DFT results

formula & space group & theory & electron effective mass at 8° from [101] [m0] & electron m* (∥ b) [m0] & electron effective mass m$_{e}$* at 30° from c [m0] \\
\hline
Pt2RhO6 & C2/m & r2SCAN+rVV10 & 2.7 & 3.3 & 6.0 \\